PBEsol on HSE06 geometries gives Be on Al's site next to Ge on Al's site in wurtzite AlN (P63mc) (charge -1, spin 1/2, about Cs symmetry, nucleus: N with 1 Be at 1.79 Å, 2 Al at 1.89 Å and 1 Ge at 1.95 Å, 1.95 Å from the atom with the most spin) (remark: this charge is never the stable one) an isotropic ¹⁴N hfcc of 54.1 MHz, a ¹⁴N anisotropic hyperfine constant b (A∥ = a + 2b) of 5.70 MHz, a ¹⁴N quadrupole coupling constant e²qQ/h of 1.76 MHz and an atomic spin population (Voronoi partitioning) of 0.122 electrons.
DD-PBE0 on HSE06 geometries gives Be on Ga's site next to Mn on Ga's site in wurtzite GaN (P63mc) (charge +1, spin 1, about Cs symmetry, nucleus: N with 1 Mn at 1.83 Å and 3 Ga at 2.02 to 2.04 Å, 1.83 Å from the atom with the most spin, mean of 2 alike) an isotropic ¹⁴N hfcc of -2.56 MHz, a ¹⁴N anisotropic hyperfine constant b (A∥ = a + 2b) of -1.95 MHz, a ¹⁴N quadrupole coupling constant e²qQ/h of 1.11 MHz and an atomic spin population (Voronoi partitioning) of -0.038 electrons.